Simulation summary

DFT-PBEsol predicts that S on Ru's site in hcp Ru (P63/mmc) (remark: this method missed its lab check) has a ΔE_f at a hydrostatic volume change ΔV/V_0 = -1.5% of 23 meV, a ΔE_f at a hydrostatic volume change ΔV/V_0 = +1.5% of -39 meV, a change in defect formation energy at -2% biaxial strain in the (001) plane of -100 meV, a change in defect formation energy at +2% biaxial strain in the (001) plane of -44 meV and a formation energy relative to the unstrained crystal at -1% strain under [100] uniaxial stress of -16 meV. harmonic transition-state theory on RPBE//rev-vdW-DF2 gives the reaction AlI3* → AlI2* + I* on Al/Ni-terminated NiAl(110) precovered with 12.8 Al per nm² (0.94 nm² cell) (remark: may be too fast, as any rise to the separated fragments isn't counted) a log10 of the rate constant of the forward reaction in s⁻¹ at 200 °C of 10.4, a log10 of the rate constant of the forward reaction in s⁻¹ at 300 °C of 10.8, a log10 of the rate constant of the forward reaction in s⁻¹ at 400 °C of 11.1 and a log10 of the reaction probability per gas-surface collision at 300 °C of 0.0. DFT-r2SCAN predicts that a Zn atom (bonded to 5 O at 2.01 to 2.24 Å) in In-Ga-Zn oxide (amorphous, 1:1:2 metal atomic ratio) (defect-free, quenched sample 4) (remark: such values missed their lab check; a learned potential made the glass) has an electric quadrupole interaction constant C_Q(⁶⁷Zn) of -8.4 MHz and a quadrupolar asymmetry parameter η_Q of 0.89. DFT-r2SCAN predicts that interstitial H in amorphous Ga-Zn oxide (Ga:Zn = 5:1) (charge +1, as a hydroxyl whose O is bonded to Ga at 1.89 Å, Ga at 1.90 Å, with the next O 1.83 Å from H) (remark: a learned potential made the glass; this method's wavenumbers just missed their lab check) has a harmonic O-H stretching frequency of 3268 cm^-1, an O–H distance of 0.991 Å and a QTAIM charge of H of 0.64 e. r2SCAN + T-matrix and Boltzmann transport predicts that indium vacancies in ZnInGaO4 (R3m) (ordered model, charge -3, no free-carrier scattering, 1e20 defects/cm³, averaged over directions) (remark: this method missed its lab check on dopants that give free carriers; the defect's scattering is probably a little low; the real, disordered material conducts heat much less well; a lower structure may have been missed; this charge state may not be the stable one) has a lattice contribution to the thermal conductivity at 200 K of 24.6 W/mK, a lattice contribution to the thermal conductivity at 400 K of 12.7 W/mK and a lattice contribution to the thermal conductivity at 600 K of 8.80 W/mK. r2SCAN ΔSCF gives cubic Y2O3 (Ia-3) (atom: Y with 6 O at 2.25 to 2.33 Å) (remark: such values missed their lab check) an Y 3d core-level binding energy shift relative to the average over Y sites in the perfect crystal of -0.03 eV. rev-vdW-DF2 gives an adsorbed layer of PF3 on Si-terminated Mo5Si3(110) (1.01 nm² cell) (remark: not checked against measurements) a coverage-averaged adsorption energy at 1.0/nm², per adsorbate, negative when stable of -1.23 eV, a coverage-averaged adsorption energy at 2.0/nm², per adsorbate, negative when stable of -1.23 eV, a coverage-averaged adsorption energy at 3.0/nm², per adsorbate, negative when stable of -1.23 eV and a coverage-averaged adsorption energy at 4.0/nm², per adsorbate, negative when stable of -0.96 eV. DFT-r2SCAN gives NbRh3 (Pm-3m) (remark: not checked against measurements) an electron-phonon coupling strength λ of 0.258, a λ_tr of 0.256 and a logarithmic mean phonon energy, ω_log of 21.0 meV. PBEsol on HSE06 geometries predicts that F on O's site next to interstitial H in α-quartz SiO2 (P3221) (charge +1, spin 1/2, about C1 symmetry, nucleus: F with 2 Si at 1.73 to 1.79 Å, part of the defect, 3.77 Å from the atom with the most spin) (remark: this charge is never the stable one) has an atomic spin population (Voronoi partitioning) of 0.001 electrons. RPBE//rev-vdW-DF2 predicts that MoOBr3* → MoBr3* + O* on the Si-terminated Mo3Si(110) surface (remark: this method puts whole depositions too far uphill) has an energy of reaction with all species adsorbed separately of -0.28 eV. rev-vdW-DF2 gives the reaction Rh(Cp)* + H* → Rh* + CpH* on Rh(111) (remark: this method puts whole depositions too far uphill) an energy of reaction with all species adsorbed separately of 0.70 eV. DFT-PBEsol predicts that wurtzite-type AlN with erbium substituted on 50% of the cation sites (stress-free, one quasi-random Al24Er24N48 cell) (remark: not checked against measurements) has a unit-cell parameter a of 3.488 Å and a cell length c of 5.107 Å. LAK on r2SCAN geometries gives SiGe (space group F-43m) doped with Tl to 1.5×10²¹ cm⁻³ (6.25% substitution of Si) (ordered alloy, periodically repeated neutral dopants, lattice constants fixed at the undoped r2SCAN values, no SOC) (remark: the same calculation in HSE06 missed its lab check; the mass is rough, as the band is strongly mixed) an optical (conductivity) effective mass of holes of 0.377 m₀ and an ω_p (unscreened) of 2.31 eV. DFT-PBEsol predicts that tetragonal Hf0.5Zr0.5O2:In,Ta (P42/nmc, 12.5% In and 12.5% Ta relative to all cations) (stress-free, one quasi-random Hf12Zr12In4Ta4O64 cell) (remark: the same calculation in r2SCAN+rVV10 missed its lab check; the tetragonal cell is distorted, and is tetragonal only on average; linear only in small fields) has a mean static k value at fixed strain of 65.9, a smallest principal component of the clamped static dielectric tensor of 20.2, an ε_2^S (static, ε_1^S ≤ ε_2^S ≤ ε_3^S, principal values) of 67.0 and a largest principal static dielectric constant at fixed strain of 110.6. r2SCAN-D4//ωB97X-D3(BJ) predicts that the gas-phase dissociative electron attachment e⁻ + Ga(NHMe)3 → Ga(NHMe)2⁻ + NHMe (remark: not checked against measurements) has a thermodynamic threshold (T = 0 K) of 1.71 eV. scalar-relativistic CCSD(T) predicts that an isolated pair of neutral Ag and Lu atoms (lowest electronic state found, relative to the separate atoms) (remark: not checked against measurements) has an E_int at R = 0.45 Å of 5219.9 eV, an E_int at R = 0.9 Å of 381.1 eV, an E_int at R = 1 Å of 231.7 eV, an E_int at R = 1.1 Å of 144.7 eV, an E_int at R = 1.2 Å of 92.04 eV and an E_int at R = 1.3 Å of 59.19 eV.